| Formula | System | Theory | Remark | Result |
|---|---|---|---|---|
| Cu_5 cluster on the clean α-Al<sub>2</sub>O<sub>3</sub>(0001) surface | lowest-energy isomer identified, without surface reaction | r2SCAN+rVV10 | this method missed its lab check; the flat form isn't level | cluster binding energy per atom vs. separated adatoms on the surface (positive = bound) 1.34 eV; energy to remove one atom from the cluster as an isolated adatom 1.77 eV; energy per atom relative to the bulk metal 1.39 eV; per-atom atomization energy of the supported cluster, to free atoms and the bare surface 2.75 eV; binding energy relative to separate adsorbed clusters of 3 and 2 atoms (positive if bound) 1.69 eV |
| a 2-atom Sb cluster on bare cubic TaN(100), distorted | lowest form found, unreacted with the surface | DFT-PBEsol | the same calculation in r2SCAN+rVV10 missed its lab check; a soft, vacancy-free slab, unlike the real crystal | cluster binding energy per atom vs. separated adatoms on the surface (positive = bound) 0.23 eV; energy to remove one atom from the cluster as an isolated adatom 0.47 eV; per-atom atomization energy of the supported cluster, to free atoms and the bare surface 3.48 eV |
| Mn_4 cluster on low-cristobalite SiO<sub>2</sub>(101) with 4.9 single silanol groups per square nanometre | lowest-energy isomer identified, without surface reaction | r2SCAN+rVV10 | this method missed its lab check; rests on an intact structure that is metastable against reacting with the surface; its magnetic state differs between methods | cluster binding energy per atom vs. separated adatoms on the surface (positive = bound) 0.87 eV; energy to remove one atom from the cluster as an isolated adatom 1.76 eV; per-atom atomization energy of the supported cluster, to free atoms and the bare surface 1.30 eV; binding energy relative to separate adsorbed clusters of 2 and 2 atoms (positive if bound) 2.38 eV |
| Mo_4 cluster on a 1T-HfS<sub>2</sub> monolayer | lowest-energy isomer identified, without surface reaction | rev-vdW-DF2 | the same calculation in r2SCAN+rVV10 missed its lab check; rests on an intact structure that is metastable against reacting with the surface | cluster binding energy per atom vs. separated adatoms on the surface (positive = bound) 0.43 eV; energy to remove one atom from the cluster as an isolated adatom 1.55 eV; energy per atom relative to the bulk metal 2.25 eV; per-atom atomization energy of the supported cluster, to free atoms and the bare surface 4.51 eV; binding energy relative to separate adsorbed clusters of 2 and 2 atoms (positive if bound) 2.91 eV |
| Cu6 cluster on H-terminated Si(110) (one H per top Si atom) | lowest-energy isomer identified, without surface reaction | r2SCAN+rVV10 | this method missed its lab check; a larger cell may hold a lower, longer shape; rests on an intact structure that is metastable against reacting with the surface | cluster binding energy per atom vs. separated adatoms on the surface (positive = bound) 0.82 eV; energy to remove one atom from the cluster as an isolated adatom 1.96 eV; energy per atom relative to the bulk metal 1.52 eV; per-atom atomization energy of the supported cluster, to free atoms and the bare surface 2.61 eV; binding energy relative to separate adsorbed clusters of 4 and 2 atoms (positive if bound) 1.68 eV; binding energy relative to separate adsorbed clusters of 3 and 3 atoms (positive if bound) 2.60 eV |
| 4-atom aluminum cluster on the (110) surface of tantalum | lowest-energy isomer identified, without surface reaction | RPBE | the same calculation in r2SCAN+rVV10 missed its lab check | cluster binding energy per atom vs. separated adatoms on the surface (positive = bound) 0.30 eV; energy to remove one atom from the cluster as an isolated adatom 0.52 eV; energy per atom relative to the bulk metal -0.44 eV; per-atom atomization energy of the supported cluster, to free atoms and the bare surface 3.60 eV; binding energy relative to separate adsorbed clusters of 2 and 2 atoms (positive if bound) 0.56 eV |
| 5-atom rhodium cluster on the (0001) surface of ruthenium | lowest-energy isomer identified, without surface reaction | RPBE | the same calculation in r2SCAN+rVV10 missed its lab check | cluster binding energy per atom vs. separated adatoms on the surface (positive = bound) 0.33 eV; energy per atom relative to the bulk metal 0.29 eV; per-atom atomization energy of the supported cluster, to free atoms and the bare surface 4.70 eV; binding energy relative to separate adsorbed clusters of 3 and 2 atoms (positive if bound) 0.76 eV |
| 3-atom cobalt cluster on the (111) surface of rhodium | lowest-energy isomer identified, without surface reaction | RPBE | the same calculation in r2SCAN+rVV10 missed its lab check | cluster binding energy per atom vs. separated adatoms on the surface (positive = bound) 0.41 eV; energy to remove one atom from the cluster as an isolated adatom 0.88 eV; energy per atom relative to the bulk metal 0.75 eV; per-atom atomization energy of the supported cluster, to free atoms and the bare surface 3.60 eV |
| Ag_4/β-Mo<sub>2</sub>N(001) (bare surface) | lowest-energy isomer identified, without surface reaction | DFT-PBEsol | the same calculation in r2SCAN+rVV10 missed its lab check | cluster binding energy per atom vs. separated adatoms on the surface (positive = bound) 0.04 eV; energy to remove one atom from the cluster as an isolated adatom 0.42 eV; energy per atom relative to the bulk metal 0.15 eV; per-atom atomization energy of the supported cluster, to free atoms and the bare surface 2.94 eV |
| adsorbed antimony cluster of 2 atoms on clean GaN(10-10) | lowest-energy isomer identified, without surface reaction | DFT-PBEsol | the same calculation in r2SCAN+rVV10 missed its lab check | cluster binding energy per atom vs. separated adatoms on the surface (positive = bound) 0.86 eV; energy to remove one atom from the cluster as an isolated adatom 1.73 eV; per-atom atomization energy of the supported cluster, to free atoms and the bare surface 3.29 eV |
| Cu_5 cluster on a 1T-PtSe<sub>2</sub> monolayer | lowest-energy isomer identified, without surface reaction | r2SCAN+rVV10 | this method missed its lab check; the flat form isn't level | cluster binding energy per atom vs. separated adatoms on the surface (positive = bound) 0.53 eV; energy to remove one atom from the cluster as an isolated adatom 0.96 eV; energy per atom relative to the bulk metal 1.47 eV; per-atom atomization energy of the supported cluster, to free atoms and the bare surface 2.66 eV |
| a 5-atom Ru cluster on Ir(111) | lowest form found, unreacted with the surface | RPBE | the same calculation in r2SCAN+rVV10 missed its lab check | cluster binding energy per atom vs. separated adatoms on the surface (positive = bound) 0.62 eV; energy to remove one atom from the cluster as an isolated adatom 0.80 eV; energy per atom relative to the bulk metal 1.06 eV; per-atom atomization energy of the supported cluster, to free atoms and the bare surface 4.92 eV; binding energy relative to separate adsorbed clusters of 3 and 2 atoms (positive if bound) 1.11 eV |
| 5-atom rhodium cluster on the (110) surface of molybdenum | lowest-energy isomer identified, without surface reaction | RPBE | the same calculation in r2SCAN+rVV10 missed its lab check | cluster binding energy per atom vs. separated adatoms on the surface (positive = bound) 0.11 eV; energy to remove one atom from the cluster as an isolated adatom 0.20 eV; energy per atom relative to the bulk metal -0.57 eV; per-atom atomization energy of the supported cluster, to free atoms and the bare surface 5.55 eV; binding energy relative to separate adsorbed clusters of 3 and 2 atoms (positive if bound) 0.39 eV |
| a 2-atom Rh cluster on bare TiN(111), ending in Ti | lowest form found, unreacted with the surface | DFT-PBEsol | the same calculation in r2SCAN+rVV10 missed its lab check; includes a change of the slab's own moment; the slab's magnetism may be an artefact | cluster binding energy per atom vs. separated adatoms on the surface (positive = bound) 0.05 eV; energy to remove one atom from the cluster as an isolated adatom 0.10 eV; energy per atom relative to the bulk metal -0.46 eV; per-atom atomization energy of the supported cluster, to free atoms and the bare surface 7.13 eV |
| adsorbed ruthenium cluster of 3 atoms on clean TaC(100) | lowest-energy isomer identified, without surface reaction | DFT-PBEsol | the same calculation in r2SCAN+rVV10 missed its lab check | cluster binding energy per atom vs. separated adatoms on the surface (positive = bound) 0.69 eV; energy to remove one atom from the cluster as an isolated adatom 1.07 eV; energy per atom relative to the bulk metal 1.42 eV; per-atom atomization energy of the supported cluster, to free atoms and the bare surface 6.35 eV |
| adsorbed iridium cluster of 3 atoms on clean RuO<sub>2</sub>(110) | lowest-energy isomer identified, without surface reaction | RPBE | the same calculation in r2SCAN+rVV10 missed its lab check; rests on an intact structure that is metastable against reacting with the surface; the slab's magnetism may be an artefact | cluster binding energy per atom vs. separated adatoms on the surface (positive = bound) 0.67 eV; energy to remove one atom from the cluster as an isolated adatom 1.05 eV |
| adsorbed gold cluster of 2 atoms on clean GaAs(110) | lowest-energy isomer identified, without surface reaction | DFT-PBEsol | the same calculation in r2SCAN+rVV10 missed its lab check | cluster binding energy per atom vs. separated adatoms on the surface (positive = bound) 0.55 eV; energy to remove one atom from the cluster as an isolated adatom 1.09 eV; energy per atom relative to the bulk metal 0.68 eV; per-atom atomization energy of the supported cluster, to free atoms and the bare surface 3.05 eV |
| 3-atom rhodium cluster on the (110) surface of tungsten | lowest-energy isomer identified, without surface reaction | DFT-PBEsol | the same calculation in r2SCAN+rVV10 missed its lab check | cluster binding energy per atom vs. separated adatoms on the surface (positive = bound) 0.12 eV; energy to remove one atom from the cluster as an isolated adatom 0.27 eV; energy per atom relative to the bulk metal -0.53 eV; per-atom atomization energy of the supported cluster, to free atoms and the bare surface 7.20 eV |
| a 6-atom Co cluster on graphene | lowest form found, unreacted with the surface | rev-vdW-DF2 | the same calculation in r2SCAN+rVV10 missed its lab check | cluster binding energy per atom vs. separated adatoms on the surface (positive = bound) 1.81 eV; energy to remove one atom from the cluster as an isolated adatom 3.10 eV; energy per atom relative to the bulk metal 2.21 eV; per-atom atomization energy of the supported cluster, to free atoms and the bare surface 2.96 eV; binding energy relative to separate adsorbed clusters of 4 and 2 atoms (positive if bound) 3.20 eV; binding energy relative to separate adsorbed clusters of 3 and 3 atoms (positive if bound) 3.40 eV |
| cluster of 3 Co atoms on a WS<sub>2</sub> monolayer | lowest-energy isomer identified, without surface reaction | rev-vdW-DF2 | the same calculation in r2SCAN+rVV10 missed its lab check; rests on an intact structure that is metastable against reacting with the surface | cluster binding energy per atom vs. separated adatoms on the surface (positive = bound) 0.49 eV; energy to remove one atom from the cluster as an isolated adatom 0.93 eV; energy per atom relative to the bulk metal 2.17 eV; per-atom atomization energy of the supported cluster, to free atoms and the bare surface 3.00 eV |
| Cu_5 on clean tetragonal W<sub>2</sub>N(001) (β-Mo<sub>2</sub>N structure) | lowest-energy isomer identified, without surface reaction | RPBE | the same calculation in r2SCAN+rVV10 missed its lab check; a much lower form may have been missed; a cluster changed between flat and heaped in this method; the surface is metastable, as it has a lower form | cluster binding energy per atom vs. separated adatoms on the surface (positive = bound) 0.09 eV; energy to remove one atom from the cluster as an isolated adatom 0.36 eV; energy per atom relative to the bulk metal 0.05 eV; per-atom atomization energy of the supported cluster, to free atoms and the bare surface 2.99 eV; binding energy relative to separate adsorbed clusters of 3 and 2 atoms (positive if bound) 1.10 eV |
| a 4-atom Bi cluster on bare monoclinic HfO2(-111) | lowest form found, unreacted with the surface | rev-vdW-DF2 | the same calculation in r2SCAN+rVV10 missed its lab check | cluster binding energy per atom vs. separated adatoms on the surface (positive = bound) 1.43 eV; energy to remove one atom from the cluster as an isolated adatom 2.05 eV; per-atom atomization energy of the supported cluster, to free atoms and the bare surface 2.50 eV; binding energy relative to separate adsorbed clusters of 2 and 2 atoms (positive if bound) 1.84 eV |
| 2-atom molybdenum cluster on an unsupported MoS<sub>2</sub> monolayer with one out of 16 upper-layer S atoms missing | lowest-energy isomer identified, without surface reaction | HSE06+D3(BJ)//r2SCAN+rVV10 | the same calculation in r2SCAN+rVV10 missed its lab check; each separated part has a vacancy of its own; rests on an intact structure that is metastable against reacting with the surface; the program warned about an electronic state; the flat form isn't level | cluster binding energy per atom vs. separated adatoms on the surface (positive = bound) -0.30 eV; energy to remove one atom from the cluster as an isolated adatom -0.61 eV |
| cluster of 4 Pt atoms on a WSe<sub>2</sub> monolayer | lowest-energy isomer identified, without surface reaction | r2SCAN+rVV10 | this method missed its lab check | cluster binding energy per atom vs. separated adatoms on the surface (positive = bound) 1.13 eV; energy to remove one atom from the cluster as an isolated adatom 2.12 eV; energy per atom relative to the bulk metal 2.31 eV; per-atom atomization energy of the supported cluster, to free atoms and the bare surface 3.80 eV; binding energy relative to separate adsorbed clusters of 2 and 2 atoms (positive if bound) 3.62 eV |